Cs3GeF7 (P4/mbm)
functional: DFT (r2SCAN)
effective mass of conduction electrons within the a–b plane: 0.57 m0
electron effective mass along c: 0.58 m0

C8H12ClCu (P-1)
functional: r2SCAN+rVV10
energy above the convex hull: 144 meV/atom
cohesion energy: 4.41 eV per atom
mass per unit volume: 1.69 g/cc

Cs2PdPo2 (Immm)
functional: r2SCAN+rVV10
electron effective mass for density of states calculations: 1.8 m0
N_c at 300 K: 6.1e+19 cm⁻³
gap to the next-higher conduction band: 2.12 eV
m_h*: 0.57 m0
m_dh*: 1.7 m0
300 K effective density of valence-band states N_V: 5.5e+19 cm⁻³

YRhGaAl4 (P4/mmm)
functional: DFT (r2SCAN)
ε_2^inter(0.5 eV): 26
ε_2^inter(0.75 eV): 23
ε_2^inter(1 eV): 19
ε_2^inter(1.25 eV): 17
ε_2^inter(1.5 eV): 21
ε_2^inter(2 eV): 21

C15H15FN2O2 (P-1)
functional: r2SCAN+rVV10 shifted to the HSE06 gap
n_∞: 1.72
electronic contribution to the dielectric constant: 2.96
589 nm refractive index: 1.76
long-wavelength birefringence: 0.256
589 nm birefringence: 0.289
Abbe coefficient: 26

Li3TaO4 (Pmn2_1)
functional: DFT (r2SCAN)
energy above the convex hull: 42 meV/atom
cohesion energy: 5.67 eV per atom
mass per unit volume: 4.94 g/cc
heat of formation with spin-orbit effects included: -2.667 eV per atom

C8H21NO4S (P-1)
functional: r2SCAN+rVV10
C 2p PDOS per atom integrated over occupied states: 3.2
centroid of the occupied C 2p PDOS (E_VBM = 0): -3.51 eV
H 1s PDOS per atom integrated over occupied states: 0.7
centroid of the occupied H 1s PDOS (E_VBM = 0): -4.68 eV
O 2p PDOS per atom integrated over occupied states: 4.9
centroid of the occupied O 2p PDOS (E_VBM = 0): -2.71 eV

K2NaIrBr6 (R-3)
functional: r2SCAN + SOC
spin-orbit-induced spin splitting in the valence band: 0.00 meV
coefficient α of the SOC-induced valence-band spin splitting: 0.00 eV Å
SOC-induced conduction-band spin splitting: 0.00 meV
spin-splitting coefficient α for conduction electrons: 0.00 eV Å